Calculated properties

When a Pt atom occupying a Ga lattice site in Ga3AlP4 (P-43m) (ordered alloy) is calculated with DFT-HSE06, the d_min(Pt–P), q = +1 is 2.30 Å, the displacement of Pt from the lattice site in charge state +1 is 0.23 Å, the d_min(Pt–P), q = 0 is 2.31 Å, the displacement of Pt from the lattice site in charge state 0 is 0.20 Å, the d_min(Pt–P), q = -1 is 2.32 Å and the displacement of Pt from the lattice site in charge state -1 is 0.18 Å.